When initially bare rutile SnO2(110), after adsorbing 0.8 HF per nm² (1.29 nm² cell) is calculated with r2SCAN+rVV10 (remark: from a provisional projection; sensitive to the slab's thickness), the arithmetic mean of the F-Sn ICOHP over added F atoms bonded to 1 Sn is -5.35 eV and the mean ICOBI per F–Sn bond, added F with 1 Sn neighbors is 0.51.